First-principles data

clean Pt(111), tetrakis(dimethylamido)hafnium adsorbed on a full inhibitor layer of (dimethylamino)trimethylsilane (bound by SiMe3(NMe2) → SiC5H14N* + ½ H2; 1.8 per nm²), at a gas pressure of 10 Pa, in a 1.67 nm² simulation cell; transition-state theory on rev-vdW-DF2//r2SCAN+rVV10 (remark: not checked against measurements; with estimated vibrations); lg θ_eq for molecular adsorption at 250 °C, with no reactions considered: -10.1
bare TiN(100) surface, tetrakis(dimethylamido)hafnium adsorbed on a full inhibitor layer of acetylacetone (enol) (bound by Hacac → C5H7O2* + ½ H2; 3.4 per nm²), at a gas pressure of 10 Pa, in a 1.78 nm² simulation cell; transition-state theory on optB88-vdW//r2SCAN+rVV10 (remark: not checked against measurements; its electronic state is in doubt; with estimated vibrations); lg θ_eq for molecular adsorption at 250 °C, with no reactions considered: -7.4
amorphous SiO2 with 4.1 OH/nm², tricarbonyl(trimethylenemethane)ruthenium adsorbed on a full inhibitor layer of tris(dimethylamino)(methyl)silane (bound by SiMe(NMe2)3 + H* → SiC5H15N2* + C2H7N; 1.4 per nm²), at a gas pressure of 10 Pa, in a 1.45 nm² simulation cell; transition-state theory on optB88-vdW//r2SCAN+rVV10 (remark: not checked against measurements; one patch of a glass that a learned potential made; the slab has a lower form; with estimated vibrations); lg θ_eq for molecular adsorption at 250 °C, with no reactions considered: -6.3
amorphous HfO2 with 6.7 OH/nm², tetrakis(tert-butoxo)hafnium adsorbed on a full inhibitor layer of butylphosphonic acid (bound by BuPO3H2 + OH* → PC4H10O3* + H2O; 3.3 per nm²), less one molecule per cell,, at a gas pressure of 10 Pa, in a 1.19 nm² simulation cell; transition-state theory on HSE06-D3(BJ)//r2SCAN+rVV10 (remark: not checked against measurements; crowded by its periodic images; one patch of a glass that a learned potential made; with estimated vibrations); lg θ_eq for molecular adsorption at 250 °C, with no reactions considered: -5.2